First-principles data

| crystal | system | theory | remark | result |
|---|---|---|---|---|
| polar Pca2₁ phase of HfO<sub>2</sub> with 6.25 cat.% Ce | (001) film under +3% biaxial strain, one quasirandom Hf<sub>30</sub>Ce<sub>2</sub>O<sub>64</sub> supercell, lowest of the unconstrained polarization-reversal paths found, 32 f.u. reversed | HSE06 on r2SCAN+rVV10 geometries | - | calculated VBM–CBM gap (at the transition state) 3.9 eV |
| yttrium and tungsten co-doped ZrO<sub>2</sub>, monoclinic P21/c polymorph, 6.25% and 3.12% of cation sites respectively | fully relaxed, single Zr<sub>29</sub>Y<sub>2</sub>WO<sub>64</sub> SQS | HSE06 on r2SCAN+rVV10 geometries | not checked against measurements | calculated VBM–CBM gap (counting any defect levels) 4.0 eV |
| vacancy-compensated Al-doped HfO<sub>2</sub> (monoclinic, P21/c) with 12.5% Al on cation sites and 3.12% vacancies on O sites | ε<sub>xx</sub> = ε<sub>yy</sub> = +2% referred to the polar phase's (111) plane, this phase's own lowest-energy orientation, one SQS realization, Hf<sub>28</sub>Al<sub>4</sub>O<sub>62</sub> | HSE06 on r2SCAN+rVV10 geometries | not checked against measurements; the monoclinic phase is strongly distorted | calculated VBM–CBM gap (counting any defect levels) 5.5 eV |
| m-ZrO<sub>2</sub> (P21/c) | epitaxial constraint: polar phase (101), biaxial strain -2%, orientation chosen by lowest energy for this phase | r2SCAN | not checked against measurements; the monoclinic phase is strongly distorted | calculated VBM–CBM gap 4.8 eV |